Calculated properties

Task: estimate the ωB97M-V/C-PCM//B3LYP-D4 result for aqueous Si–N cleavage of the Si(NH2)(OH)2-N(SiH3)2 cluster model of SiN_x with water as the reactant and NH3 as the promoter (3 added explicit waters, c(etchant) = 1 mol/L, along the associative path) (remark: this method missed its lab check).
Answer: Gibbs free energy of association of the separated reactants into the reactant complex at 25 °C 25.4 kJ mol⁻¹, Gibbs free energy of the first transition state (Si-O bond formation and H transfer) relative to the separated reactants at 25 °C 61.5 kJ mol⁻¹, Gibbs free energy of the first intermediate (adduct) relative to the separated reactants at 25 °C 60.6 kJ mol⁻¹, Gibbs free energy of the second transition state (H transfer) relative to the separated reactants at 25 °C 73.9 kJ mol⁻¹, second-intermediate free energy referenced to the free reactants (adduct, 25 °C) 14.8 kJ mol⁻¹ and G(INT3, adduct) − G(separated reactants) at 25 °C 64.4 kJ mol⁻¹

Q: What does ωB97M-V/SMD//B3LYP-D4 give for the aqueous oxidation of the Si-Si bond of SiF3-SiF3 (a cluster model of silicon) by H2O2 (3 further explicit waters, etchant at 1 mol/L, multistep oxidation) (remark: this method missed its lab check)?
A: The Gibbs free energy of association of the separated reactants into the reactant complex at 25 °C is -1.0 kJ mol⁻¹, the Gibbs free energy of the first intermediate (adduct) relative to the separated reactants at 25 °C is 4.6 kJ mol⁻¹, the second-intermediate free energy referenced to the free reactants (adduct, 25 °C) is -16.9 kJ mol⁻¹, the free energy of the third activated complex (H transfer) relative to the sum of the individual reactant free energies at 25 °C is -10.1 kJ mol⁻¹, the G(INT3, adduct) − G(separated reactants) at 25 °C is -15.4 kJ mol⁻¹ and the Gibbs free energy of the fourth intermediate (adduct) relative to the separated reactants at 25 °C is -11.3 kJ mol⁻¹.

Q: What does ωB97M-V/SMD//B3LYP-D4 give for the aqueous cleavage of the Si-N bond of Si(CH3)(OH)2-NHSiH3 (a cluster model of SiCN) by F⁻ with NH4⁺ (3 further explicit waters, etchant at 1 mol/L, its parts already together, associative path) (remark: this method missed its lab check)?
A: The Gibbs free energy of association of the separated reactants into the reactant complex at 25 °C is 19.9 kJ mol⁻¹, the ΔG of TS1 for Si-F bond formation at 25 °C with respect to the separate reactants is 55.4 kJ mol⁻¹, the Gibbs free energy of the first intermediate (adduct) relative to the separated reactants at 25 °C is 39.8 kJ mol⁻¹, the Gibbs free energy of the second transition state (H transfer) relative to the separated reactants at 25 °C is 59.6 kJ mol⁻¹, the second-intermediate free energy referenced to the free reactants (adduct, 25 °C) is 30.3 kJ mol⁻¹ and the G_rel of the 3rd TS (Si-N bond-breaking step, T = 25 °C, zero at isolated reactants) is 30.8 kJ mol⁻¹.

Task: estimate the ωB97M-V/C-PCM//B3LYP-D4 result for the aqueous cleavage of the Si-Ge bond of Si(OH)3-GeH3 (a cluster model of SiGe) by water (helped by H3PO4) (3 further explicit waters, etchant at 1 mol/L, associative path) (remark: this method missed its lab check).
Answer: Gibbs free energy of association of the separated reactants into the reactant complex at 25 °C 11.4 kJ mol⁻¹, ΔG of TS1 for Si-O bond formation at 25 °C with respect to the separate reactants 70.6 kJ mol⁻¹, Gibbs free energy of the first intermediate (adduct) relative to the separated reactants at 25 °C 70.2 kJ mol⁻¹, free energy of the second transition state (Si–Ge bond breaking and hydrogen transfer) with respect to the isolated reactants at 25 °C 86.7 kJ mol⁻¹, ΔG of the second intermediate vs. separated reactants (bond broken, new group bound to the center, 25 °C) 70.0 kJ mol⁻¹ and Gibbs free energy change at 25 °C from the separated reactants to the third transition state (2 H transfers) 72.0 kJ mol⁻¹

Task: estimate the r2SCAN-D4/SMD//B3LYP-D4 result for the aqueous cleavage of the Si-O bond of Si(OSiH3)2(O⁻)-OSiH3 (a cluster model of SiO2 in an alkali) by HF (3 added explicit waters, c(etchant) = 1 mol/L, along the associative path) (remark: this method missed its lab check).
Answer: Gibbs free energy of association of the separated reactants into the reactant complex at 25 °C -34.9 kJ mol⁻¹, ΔG of TS1 for Si-F bond formation at 25 °C with respect to the separate reactants -10.3 kJ mol⁻¹, ΔG(separated reactants → intermediate adduct) at 25 °C -26.7 kJ mol⁻¹, ΔG‡(TS2) with respect to the separated reactants for Si–O bond scission at 25 °C 13.8 kJ mol⁻¹ and G_rel of the product complex (25 °C, reference: infinitely separated reactants) -25.4 kJ mol⁻¹

Task: estimate the r2SCAN-D4/SMD//B3LYP-D4 result for aqueous Al-Sb scission with HCl as the etching species (AlCl2(H2O)-SbH2 cluster for AlSb) (3 extra explicit H2O, [preassociated etchant] = 1 M, direct route, no adduct) (remark: this method missed its lab check; includes the metal's uptake of water; the metal may hold too few waters).
Answer: Gibbs free energy of association of the separated reactants into the reactant complex at 25 °C 3.2 kJ mol⁻¹, free energy ΔG at 25 °C of the first activated complex, for transfer of H, taking the separated reactants as zero 23.1 kJ mol⁻¹, Gibbs free energy of the intermediate (bond intact, no new ligand other than water on the metal) relative to the separated reactants at 25 °C -62.4 kJ mol⁻¹, Gibbs energy of the second transition state relative to the separated reactants, Al–Cl forms and Al–Sb breaks, 25 °C 0.2 kJ mol⁻¹ and G_rel of the product complex (25 °C, reference: infinitely separated reactants) -83.8 kJ mol⁻¹

Task: estimate the ωB97M-V/C-PCM//B3LYP-D4 result for the aqueous cleavage of the B-O bond of B(OH)2-OSi(OH)3 (a cluster model of borosilicate glass) by water (2 further explicit waters, in pure water, associative path) (remark: this method missed its lab check).
Answer: Gibbs free energy of association of the separated reactants into the reactant complex at 25 °C 11.0 kJ mol⁻¹, ΔG of TS1 for B-O bond formation at 25 °C with respect to the separate reactants 39.2 kJ mol⁻¹, Gibbs free energy of the first intermediate (adduct) relative to the separated reactants at 25 °C 42.1 kJ mol⁻¹, free energy of the second transition state (3 hydrogen transfers) with respect to the isolated reactants at 25 °C 78.9 kJ mol⁻¹, second-intermediate free energy referenced to the free reactants (adduct, 25 °C) 58.8 kJ mol⁻¹ and G(INT3, adduct) − G(separated reactants) at 25 °C 85.3 kJ mol⁻¹

Q: What does ωB97M-V/C-PCM//B3LYP-D4 give for the aqueous oxidation of the Si-Si bond of Si(OH)3-SiH2PH2 (a cluster model of phosphorus-doped silicon) by peracetic acid (3 extra explicit H2O, [etchant] = 1 M, multistep oxidation pathway) (remark: this method missed its lab check)?
A: The Gibbs free energy of association of the separated reactants into the reactant complex at 25 °C is 19.3 kJ mol⁻¹, the Gibbs free energy of the first transition state (Si-O bond formation and H transfer) relative to the separated reactants at 25 °C is 83.2 kJ mol⁻¹, the Gibbs free energy of the first intermediate (adduct) relative to the separated reactants at 25 °C is 64.8 kJ mol⁻¹, the second-intermediate free energy referenced to the free reactants (adduct, 25 °C) is 47.6 kJ mol⁻¹, the ΔG of TS3 relative to separated reactants (Si–O formation, Si–Si and O–O scission, H transfer, 25 °C) is 74.5 kJ mol⁻¹ and the G_rel of the product complex (25 °C, reference: infinitely separated reactants) is -539.2 kJ mol⁻¹.

Task: estimate the r2SCAN-D4/SMD//B3LYP-D4 result for aqueous Mo-O scission with F⁻ as the etching species (MoO2(OH)-OMoO2OH cluster for MoO3) (4 extra explicit H2O, [etchant] = 1 M, incoming ligand coordinates to the metal first) (remark: this method missed its lab check; includes the metal's uptake of water; the metal may hold too few waters; forms with a further bridge, which can be much lower, were left out).
Answer: Gibbs free energy of association of the separated reactants into the reactant complex at 25 °C -43.9 kJ mol⁻¹, Gibbs free energy of the first transition state (Mo-F bond formation and H transfer) relative to the separated reactants at 25 °C -40.3 kJ mol⁻¹, Gibbs free energy change from the separated reactants to the bond-intact intermediate bearing a new non-water ligand on the metal center at 25 °C -65.0 kJ mol⁻¹, free energy of the second transition state (Mo–O bond breaking and hydrogen transfer) with respect to the isolated reactants at 25 °C -36.4 kJ mol⁻¹ and G_rel of the product complex (25 °C, reference: infinitely separated reactants) -46.8 kJ mol⁻¹

Task: estimate the ωB97M-V/C-PCM//B3LYP-D4 result for the aqueous cleavage of the B-O bond of BF2-OSi(OH)3 (a cluster model of borosilicate glass) by two HF (3 further explicit waters, etchant at 1 mol/L, its parts already together, associative path) (remark: this method missed its lab check).
Answer: Gibbs free energy of association of the separated reactants into the reactant complex at 25 °C 17.8 kJ mol⁻¹, Gibbs energy change at 25 °C on going from the separated reactants to transition state 1 (B-F formation accompanied by 3 H transfers) 26.8 kJ mol⁻¹, Gibbs free energy of the first intermediate (adduct) relative to the separated reactants at 25 °C -29.1 kJ mol⁻¹, second-intermediate free energy referenced to the free reactants (adduct, 25 °C) -14.7 kJ mol⁻¹ and G_rel of the product complex (25 °C, reference: infinitely separated reactants) -45.8 kJ mol⁻¹

Task: estimate the PBE0-D3(BJ)/SMD//B3LYP-D4 result for the rupture of the Hf–O linkage of Hf(OSiH3)2(OH)–OSiH3 (a molecular model of hafnium silicate) on reaction with H3PO4 in water (3 extra explicit H2O, [etchant] = 1 M, incoming ligand coordinates to the metal first) (remark: this method missed its lab check; includes the metal's uptake of water; the metal may hold too few waters; forms with a further bridge, which can be much lower, were left out).
Answer: Gibbs free energy of association of the separated reactants into the reactant complex at 25 °C -52.9 kJ mol⁻¹, ΔG of TS1 for Hf-O bond formation at 25 °C with respect to the separate reactants -7.6 kJ mol⁻¹, Gibbs free energy of the first intermediate (bond intact, new non-water ligand on the metal) relative to the separated reactants at 25 °C -77.8 kJ mol⁻¹, free energy of the second transition state (2 hydrogen transfers) with respect to the isolated reactants at 25 °C -56.0 kJ mol⁻¹, ΔG(IM2) relative to isolated reactants (bond unbroken, new metal-bound group other than H₂O, T = 25 °C) -60.0 kJ mol⁻¹ and G_rel of the 3rd TS (Hf-O bond-breaking step, T = 25 °C, zero at isolated reactants) -16.4 kJ mol⁻¹

Task: estimate the ωB97M-V/C-PCM//B3LYP-D4 result for the aqueous cleavage of the Si-Si bond of SiF3-SiH(SiH3)2 (a cluster model of silicon) by water (3 further explicit waters, in pure water, associative path) (remark: this method missed its lab check).
Answer: Gibbs free energy of association of the separated reactants into the reactant complex at 25 °C 22.8 kJ mol⁻¹, ΔG of TS1 for Si-O bond formation at 25 °C with respect to the separate reactants 30.1 kJ mol⁻¹, Gibbs free energy of the first intermediate (adduct) relative to the separated reactants at 25 °C 20.5 kJ mol⁻¹, G(TS2) − ΣG(isolated reactants) for the Si–O bond-forming step at 25 °C 43.2 kJ mol⁻¹, second-intermediate free energy referenced to the free reactants (adduct, 25 °C) 32.7 kJ mol⁻¹ and Gibbs free energy of TS3 (Si-O bond cleavage and H transfer) relative to the separated reactants at 25 °C 44.7 kJ mol⁻¹

Q: What does PBE0-D3(BJ)/SMD//B3LYP-D4 give for aqueous Si–N cleavage of the Si(NHSiH3)2(NH2)-NH2 cluster model of SiN_x with water as the reactant and NH3 as the promoter (3 added explicit waters, c(etchant) = 1 mol/L, along the associative path) (remark: this method missed its lab check)?
A: The Gibbs free energy of association of the separated reactants into the reactant complex at 25 °C is 13.7 kJ mol⁻¹, the Gibbs free energy of the first transition state (Si-O bond formation and H transfer) relative to the separated reactants at 25 °C is 61.6 kJ mol⁻¹, the Gibbs free energy of the first intermediate (adduct) relative to the separated reactants at 25 °C is 60.5 kJ mol⁻¹, the second-intermediate free energy referenced to the free reactants (adduct, 25 °C) is 6.7 kJ mol⁻¹ and the G_rel of the product complex (25 °C, reference: infinitely separated reactants) is -34.7 kJ mol⁻¹.

Task: estimate the r2SCAN-D4/SMD//B3LYP-D4 result for Ta–O bond cleavage in TaO(OH)2-OTaO(OH)2 (a cluster model of Ta2O5) by H2PO4⁻ in aqueous solution (3 extra explicit H2O, [etchant] = 1 M, incoming ligand coordinates to the metal first) (remark: this method missed its lab check; includes the metal's uptake of water; the metal may hold too few waters; forms with a further bridge, which can be much lower, were left out).
Answer: Gibbs free energy of association of the separated reactants into the reactant complex at 25 °C -85.4 kJ mol⁻¹, ΔG of TS1 for Ta-O bond formation at 25 °C with respect to the separate reactants -67.1 kJ mol⁻¹, Gibbs free energy of the first intermediate (bond intact, new non-water ligand on the metal) relative to the separated reactants at 25 °C -117.4 kJ mol⁻¹, Gibbs free energy of the second transition state (H transfer) relative to the separated reactants at 25 °C -100.5 kJ mol⁻¹, ΔG(IM2) relative to isolated reactants (bond unbroken, new metal-bound group other than H₂O, T = 25 °C) -99.7 kJ mol⁻¹ and G_rel of the 3rd TS (Ta-O bond-breaking step, T = 25 °C, zero at isolated reactants) -66.5 kJ mol⁻¹

Task: estimate the PBE0-D3(BJ)/SMD//B3LYP-D4 result for the Si–H bond-breaking reaction of the model silicon cluster Si(SiH3)3-H with water in the aqueous phase (1 further explicit water, in pure water, direct path with no adduct) (remark: this method missed its lab check).
Answer: Gibbs free energy of association of the separated reactants into the reactant complex at 25 °C 19.2 kJ mol⁻¹, free energy change at 25 °C from the separate reactants to the transition state for Si-O bond making, Si-H bond breaking and 2 H transfers 163.4 kJ mol⁻¹ and G_rel of the product complex (25 °C, reference: infinitely separated reactants) -14.1 kJ mol⁻¹

Q: What does ωB97M-V/SMD//B3LYP-D4 give for the reaction Si(OH)3-OH + H2O (Si–O cleavage, aq) (6 additional explicit water molecules, pure water, associative mechanism) (remark: this method missed its lab check)?
A: The Gibbs free energy of association of the separated reactants into the reactant complex at 25 °C is 5.4 kJ mol⁻¹, the Gibbs free energy of the first intermediate (adduct) relative to the separated reactants at 25 °C is 74.8 kJ mol⁻¹, the free energy of the second transition state (2 hydrogen transfers) with respect to the isolated reactants at 25 °C is 79.3 kJ mol⁻¹, the second-intermediate free energy referenced to the free reactants (adduct, 25 °C) is 52.5 kJ mol⁻¹, the G_rel of the 3rd TS (Si-O bond-breaking step, T = 25 °C, zero at isolated reactants) is 52.5 kJ mol⁻¹ and the G_rel of the product complex (25 °C, reference: infinitely separated reactants) is 9.8 kJ mol⁻¹.